We ran PBEsol on Mg3MoAs4 (space group Pmn21, No. 31) and found that its shear modulus (Hill average) is 8.12 GPa, its Young's modulus (Hill average) is 23.09 GPa, its Poisson's ratio (Hill average) is 0.422, its longitudinal speed of sound in a polycrystal is 3.992 km/s and its transverse speed of sound in a polycrystal is 1.467 km/s.

We ran MACE-MPA-0 (machine-learned potential) on Ca3Nb2O8 (space group C2/m, No. 12) and found that its shear modulus (Hill average) is 37.78 GPa, its Young's modulus (Hill average) is 97.69 GPa, its Poisson's ratio (Hill average) is 0.293, its longitudinal speed of sound in a polycrystal is 6.013 km/s, its transverse speed of sound in a polycrystal is 3.254 km/s and its elastic Debye temperature is 433.2 K.

We ran PET-OMat-S (machine-learned potential) on LaYGa2Si2 (space group P-3m1, No. 164) and found that its shear modulus (Hill average) is 49.11 GPa, its Young's modulus (Hill average) is 119.1 GPa, its elastic constant C11 is 148.8 GPa, its elastic constant C12 is 46.61 GPa, its elastic constant C13 is 41.76 GPa and its elastic constant C33 is 86.84 GPa.

We ran SevenNet-l3i5 (machine-learned potential) on CrRh2 (space group P63/mmc, No. 194) and found that its shear modulus (Hill average) is 68.01 GPa, its Young's modulus (Hill average) is 184.0 GPa, its elastic constant C11 is 287.9 GPa, its elastic constant C12 is 177.4 GPa, its elastic constant C13 is 147.1 GPa and its elastic constant C33 is 353.8 GPa.

When HfIn6 (space group Fm-3m, No. 225) is calculated with MACE-MPA-0 (machine-learned potential), the shear modulus (Hill average) is 26.88 GPa, the Young's modulus (Hill average) is 69.86 GPa, the elastic constant C11 is 86.71 GPa, the elastic constant C12 is 43.71 GPa, the elastic constant C44 is 31.21 GPa and the Poisson's ratio (Hill average) is 0.299.

We ran PET-OMAD-S (machine-learned potential) on TiNbCuAl3 (space group R3m) and found that its shear modulus (Hill average) is 92.55 GPa, its Young's modulus (Hill average) is 224.2 GPa, its elastic constant C11 is 250.6 GPa, its elastic constant C12 is 59.04 GPa, its elastic constant C13 is 69.43 GPa and its elastic constant C33 is 267.9 GPa.

When Cu2CdGeTe2Se2 (space group C2) is calculated with PBEsol, the shear modulus (Hill average) is 22.58 GPa, the Young's modulus (Hill average) is 60.08 GPa, the Poisson's ratio (Hill average) is 0.331, the longitudinal speed of sound in a polycrystal is 3.862 km/s, the transverse speed of sound in a polycrystal is 1.943 km/s and the elastic Debye temperature is 221.3 K.

When Zr2RuZn (space group P4/mmm) is calculated with PET-MAD-S 1.6 (machine-learned potential), the shear modulus (Hill average) is 30.24 GPa, the Young's modulus (Hill average) is 83.56 GPa, the elastic constant C11 is 165.3 GPa, the elastic constant C12 is 89.00 GPa, the elastic constant C13 is 103.9 GPa and the elastic constant C33 is 135.7 GPa.

We ran PET-OMat-S (machine-learned potential) on Sc3Ir2Sn3 (space group P-62m, No. 189) and found that its shear modulus (Hill average) is 52.66 GPa, its Young's modulus (Hill average) is 134.6 GPa, its elastic constant C11 is 172.7 GPa, its elastic constant C12 is 80.50 GPa, its elastic constant C13 is 65.95 GPa and its elastic constant C33 is 144.9 GPa.

We ran PET-OMAD-S (machine-learned potential) on Nb5Sn (space group Cmmm, No. 65) and found that its shear modulus (Hill average) is 53.14 GPa, its Young's modulus (Hill average) is 142.8 GPa, its Poisson's ratio (Hill average) is 0.344, its longitudinal speed of sound in a polycrystal is 4.996 km/s, its transverse speed of sound in a polycrystal is 2.436 km/s and its elastic Debye temperature is 310.7 K.

We ran MACE-MPA-0 (machine-learned potential) on NiAuAgIn2 (space group P3m1, No. 156) and found that its shear modulus (Hill average) is 20.34 GPa, its Young's modulus (Hill average) is 56.03 GPa, its elastic constant C11 is 105.1 GPa, its elastic constant C12 is 71.95 GPa, its elastic constant C13 is 49.30 GPa and its elastic constant C33 is 132.9 GPa.

We ran PBEsol on CsHS3 (space group P21, No. 4) and found that its shear modulus (Hill average) is 4.77 GPa, its Young's modulus (Hill average) is 12.49 GPa, its Poisson's ratio (Hill average) is 0.308, its longitudinal speed of sound in a polycrystal is 2.453 km/s and its transverse speed of sound in a polycrystal is 1.292 km/s.